compound & case & theory & remark & E$_B$(Zr 3d5/2) − E$_B$(substrate Zr 3d5/2) [eV] & Zr 3d5/2 CLS in the initial-state approximation, relative to the substrate peak [eV] & core-hole screening contribution to the Zr 3d5/2 BE shift relative to the substrate signal [eV] \\
\hline
bare ($\bar{1}$11) surface of monoclinic ZrO$_2$ & surface Zr atom (bonded to 6 O and H; 0.9 Å below the adsorbate-free surface's top heavy atom) beside intact adsorbed SiH2(NEt2)2, coverage 0.75 × 10¹⁴ cm⁻² & r2SCAN ΔSCF on r2SCAN+rVV10 geometries & its lab check passed, but had no case like this; less sure for a transition metal in a compound & -0.31 & -0.36 & 0.05 \\